DFT results

According to GGA-PBEsol, defect chalcopyrite cadmium thiogallate in I-4, No. 82 (remark: doubtful: it includes the strain energy of another functional's geometry) has an E_f of -0.73 eV per atom.
At the r2SCAN meta-GGA level, VSnS4 in P2/m, No. 10 shows a net magnetic moment μ of 0.16 Bohr magnetons per atom.
At the RPBE level, FeCuNi2 in P2/m, No. 10 shows a net magnetic moment μ of 1.00 Bohr magnetons per atom.
According to GGA-PBE, Ba2Cd2BiAsF2 in P4mm (1 + 1 superlattice) has a bulk modulus of 39 GPa.